DFT results

amorphous InGaZnO4 with 6.9 OH per nm², Si atom (bonded to H and 3 N, and to O of the surface) of intact adsorbed SiH(NMe2)3, coverage 0.86 per nm²; r2SCAN on r2SCAN+rVV10 geometries (remark: one small patch, and a learned potential made the glass; the surface is metastable, as it has a lower form; at best metastable, as a reacted form is lower); Bader charge of Si (ground state): 2.98 e; Bader charge of Si (with the core hole, counting its charge): 2.66 e; adsorbate's gain of Bader electrons with the core hole (which overstates the charge transfer): 0.24
α-cristobalite SiO2(101) with 4.9 single silanols per nm², Si atom (in ClH2OSi; bonded to H, O and Cl, and to O of the surface) of the adsorbed product of the step O-SiHCl2* + H2O → O-SiHCl(OH)* + HCl (earlier: SiHCl3 binds at O-H and loses Cl as HCl), coverage 0.61 per nm²; r2SCAN on r2SCAN+rVV10 geometries (remark: the product may have lower forms); Bader charge of Si (ground state): 3.01 e; Bader charge of Si (with the core hole, counting its charge): 2.80 e; adsorbate's gain of Bader electrons with the core hole (which overstates the charge transfer): 0.23